Calculated properties

AM05 run on majindeite (Mg2Mo3O8), Mg-site Ag (6-fold site), on 1 of 4 sublattice sites (remark: doubtful: it includes the strain energy of another functional's geometry) finished: energy of substitution = 5.4 eV
DFT (PBEsol) run on tetragonal LaGa6 (P4/nbm, tetragonal), Ga-site Ge (5-fold site), on 1 of 24 sublattice sites (remark: doubtful) finished: energy of substitution = 0.0 eV
PET-OMat-S (machine-learned potential) run on orthorhombic Y2Ir4NiGa3 (C222, orthorhombic), Ir-site Au (site 1 of 3), on 1 of 12 sublattice sites finished: energy of substitution = 0.0 eV
SevenNet-l3i5 (machine-learned potential) run on trigonal niobium monosulfide (P-3m1, trigonal), Nb-site Mo, on 1 of 18 sublattice sites finished: energy of substitution = 1.1 eV
HSE06 hybrid DFT run on orthorhombic sodium molybdate (Fddd, orthorhombic), Mo-site Cr, on 1 of 4 sublattice sites finished: energy of substitution = 1.9 eV
r2SCAN+D3(BJ) run on cubic TiCu2Ga (Fm-3m, cubic), Cu-site Pt, on 1 of 16 sublattice sites finished: energy of substitution = -1.3 eV
HSE06 hybrid DFT run on monoclinic Sr2ZnAl3 (Cm, monoclinic), Sr-site La (site 2 of 2), on 1 of 8 sublattice sites finished: energy of substitution = -0.9 eV
MACE-MPA-0 (machine-learned potential) run on TiCu2Al (Fm-3m), Mn substituting for Ti, 1 in 8 finished: energy of substitution = 1.2 eV
DFT-LDA run on rock-salt gallium telluride, Te-site Br, on 1 of 27 sublattice sites (remark: doubtful: it includes the strain energy of another functional's geometry) finished: energy of substitution = -0.7 eV
r2SCAN meta-GGA run on Nb4O5 (P42/nmc), Ru substituting for Nb, 1 in 16 finished: energy of substitution = 3.4 eV
HSE06 hybrid DFT run on tetragonal Ta2MoCo9 (P4/mmm, tetragonal), Co-site Fe (site 3 of 4), on 1 of 36 sublattice sites finished: energy of substitution = 0.8 eV
HSE06 hybrid DFT run on tetragonal YRu2Zn2C (P4/mmm, tetragonal), C-site Cl, on 1 of 4 sublattice sites finished: energy of substitution = 0.6 eV
DFT (PBEsol) run on tetragonal SnGe2As4 (P-42m, tetragonal), Ge-site Ga, on 1 of 8 sublattice sites (remark: doubtful) finished: energy of substitution = 0.0 eV
DFT-LDA run on Sc2GeSe4 (I41/amd), Pb substituting for Ge, 1 in 4 (remark: doubtful: it includes the strain energy of another functional's geometry) finished: energy of substitution = -0.3 eV
PET-OMAD-S (machine-learned potential) run on Ti3Pt (Pm-3n), Cd substituting for Ti, 1 in 24 finished: energy of substitution = 1.1 eV
r2SCAN meta-GGA run on orthorhombic ZnSiN2 (Pna21), S substituting for N (site 2 of 2), 1 in 16 (remark: doubtful) finished: energy of substitution = 4.0 eV